DFT results

cobalt grain boundary diffusion in fcc copper at the Σ9 (221)[11̄0] symmetric tilt GB / RPBE (remark: the same calculation in r2SCAN missed its lab check) / Co_Cu–V_Cu pair migration barrier along [11̄0]: 0.26 eV / Co_Cu–V_Cu pair migration barrier along [114̄]: 0.26 eV / Co interstitial/interstitialcy migration energy, [11̄0] direction: 0.50 eV / Co interstitial/interstitialcy migration energy, [114̄] direction: 0.50 eV